First-principles data

Cr2SeS2 (C2/c) was studied in r²SCAN, where its mean atomic volume equals 18.2 Å³ per atom.
When CaSeO4 (phase not stated) is measured, the formation enthalpy is -1112.1 kJ/mol, or -1.9211 eV/atom (powder, 298 K, solution calorimetry). Within r²SCAN, monazite-type CaSeO4 is found to have a formation energy of -1.81 eV per atom.
Within HSE06, matlockite-type CaBrF is found to have a computed band-gap energy of 6.49 eV.
4H-SrMnO3 (P63/mmc) was studied in r²SCAN+U, where its total magnetic moment per atom equals 0.00 μ_B/atom.
GdCu2 (Imma) was studied in r²SCAN+rVV10, where its bulk modulus B_0 equals 89 GPa.
Sc2MgSi2 (P4/mbm) was studied in r²SCAN, where its formation energy equals -0.71 eV per atom.
NbVF6 (R-3) was studied in r²SCAN+rVV10, where its ρ equals 4.01 g/cc, its formation energy ΔE_cp relative to the most competing phases equals 14 meV atom⁻¹ and its E_coh equals 5.34 eV per atom.
Within GGA-PBE, BaB2O3F2 (Pnc2) is found to have a ρ of 4.56 g/cc, a formation energy ΔE_cp relative to the most competing phases of 48 meV atom⁻¹ and an E_coh of 6.16 eV per atom.
Within r²SCAN+rVV10, inverse spinel NiAl2O4 (Imma) is found to have a total magnetic moment per atom of 0.00 μ_B/atom.
Within r²SCAN, Pt3SbSe5 (R3) is found to have a ρ of 9.43 g/cc, a formation energy ΔE_cp relative to the most competing phases of 52 meV atom⁻¹, an E_coh of 4.00 eV per atom and a N(E_F) of 0.28 per eV per atom.
CsMn2As2 (I4/mmm) was studied in r²SCAN, where its ρ equals 4.91 g/cc, its E_coh equals 3.20 eV per atom and its N(E_F) equals 0.646 per eV per atom.
Within r²SCAN, NaGd2IrS2 (P-3m1) is found to have a ρ of 7.10 g/cc, a formation energy ΔE_cp relative to the most competing phases of 156 meV atom⁻¹ and an E_coh of 5.20 eV per atom.
Sr3Sc2O5Br2 (I4/mmm) was studied in r²SCAN0, where its computed band-gap energy equals 6.98 eV.
CaCuN (P42/mmc) was studied in r²SCAN, where its formation energy equals -0.66 eV per atom.
Pb2FeCl2F4 (I4/mmm) was studied in r²SCAN, where its highest magnetic moment on any atom equals 3.43 Bohr magnetons, its μ_0M equals 0.00 T, its absolute spin polarisation at the Fermi level equals 0.0 % and its energy advantage of parallel spin alignment over the best alternative arrangement equals -34.7 meV per magnetic atom.
RbTaBr6 (R-3) was studied in r²SCAN+rVV10, where its formation energy equals -1.32 eV per atom.